r²SCAN+rVV10//rev-vdW-DF2 predicts that CH3 adsorbed on Ni-terminated δ-Ni2Si(100) (axes b < a < c) precovered with 13.4 Si per nm² (1.05 nm² cell) (remark: the same calculation in rev-vdW-DF2 missed its lab check on clean surfaces; the surface itself rearranges) has an adsorption energy (negative if bound) of -3.17 eV and a change in adsorption energy from the clean surface (positive if weaker) of -1.02 eV.

rev-vdW-DF2 predicts that SiH3N(CH3)2 adsorbed on Si-terminated Mo3Si(110) precovered with 7.4 Br per nm² (surface cell area 1.35 nm²) (remark: this method missed its lab check on clean surfaces) has an adsorption energy (negative if bound) of -0.43 eV.

ωB97M-V//r²SCAN+rVV10 predicts that NO/α-cristobalite SiO2(101) with 4.9 Si–CH3 nm⁻² (undissociated, 0.61 molecules/nm²) (remark: not checked against measurements; at best metastable, as a reacted form is lower in r2SCAN+rVV10) has an adsorption energy (negative if bound) of -0.15 eV.

r²SCAN+rVV10 gives MoO2Cl2 adsorbed on Si(111)-(1×1)-F with monolayer F termination of the top Si atoms (undissociated, 0.87 molecules/nm²) (remark: not checked against measurements; an idealized termination) an adsorption energy (negative if bound) of -0.46 eV.

r²SCAN+rVV10 predicts that SiH3(NiPr2) adsorbed on bare Cu(100) (coverage 0.99 per nm², intact) (remark: this method missed its lab check; at best metastable, as a reacted form is lower in r2SCAN+rVV10) has an adsorption energy (negative if bound) of -1.36 eV.

RPBE-D3//r²SCAN+rVV10 predicts that XeF2 on clean In0.5Ga0.5As(110) (undissociated, 0.69 molecules/nm²) (remark: the same calculation in r2SCAN+rVV10 missed its lab check; the alloy is an ordered stand-in; at best metastable, as a reacted form is lower in r2SCAN+rVV10) has an adsorption energy (negative if bound) of -0.47 eV.

r²SCAN+rVV10//rev-vdW-DF2 gives H2(ad) on an Ir(211) slab preloaded with 2.2 acac ligands per nm² (1.82 nm² cell, acac: acetylacetonate) (remark: the same calculation in rev-vdW-DF2 missed its lab check on clean surfaces; it may split as it lands) an adsorption energy (negative if bound) of -0.10 eV.

ωB97M-V//r²SCAN+rVV10 gives BCl3 adsorbed on chlorinated α-Al2O3(0001) bearing 5.1 terminal Cl and 5.1 bridging OH per nm² (undissociated, 0.73 molecules/nm²) (remark: not checked against measurements) an adsorption energy (negative if bound) of -0.24 eV.